Cd$_{2}$Zn$_{8}$S$_{8}$TeSe (space group Pm) by PET-MAD-S 1.6 (machine-learned potential) => volume per atom 21.8 Å³/atom
PtNi$_{4}$Al$_{5}$ (space group P4/mmm) by PBEsol => single-crystal elastic constant C33 219.0 GPa, single-crystal elastic constant C44 115.9 GPa, Hill-averaged Poisson ratio 0.329, aggregate compressional wave velocity V$_{P}$ 5.942 km/s, transverse wave speed c$_{T}$ in a polycrystalline solid 2.997 km/s, θ$_{D}$ from the mean sound velocity 434.0 K
HfTiSe4 (space group P-3m1) by r2SCAN+D3(BJ) => density of states N(E) averaged over approximately E$_{F}$ ± 0.4 eV 0.179 states/eV per atom
Ba$_{2}$TiRuO$_{6}$ (space group P4/mmm) by LDA => density of states N(E) averaged over approximately E$_{F}$ ± 0.4 eV 0.371 states/eV per atom, Voigt–Reuss–Hill shear modulus 118.2 GPa, Hill-averaged Young's modulus 297.2 GPa, single-crystal elastic constant C11 349.0 GPa, single-crystal elastic constant C12 124.5 GPa, single-crystal elastic constant C13 126.1 GPa
Ca$_{3}$LaSi$_{8}$ (space group P$\bar{4}$m2), neutral Si monovacancy (V$_{Si}$) (site 1 of 4), 24-atom cell, chemical potentials of the pure elements by PW91 (remark: doubtful: it includes the strain energy of another functional's geometry) => E$_{f}$ 0.55 eV
Nb2AlC MAX phase (space group P63/mmc) by r2SCAN (remark: doubtful: it includes the strain energy of another functional's geometry) => formation energy -0.63 eV atom⁻¹
TiRhCoAl (space group P4mm), neutral Al monovacancy (V$_{Al}$), 32-atom cell, chemical potentials of the pure elements by PET-OMAD-S (machine-learned potential) => E$_{f}$ 2.31 eV
Al₂GaInSb₄ (space group No. 8), (010)-oriented surface, film thickness 4.4 Å by LAK => calculated lowest direct bandgap 1.751 eV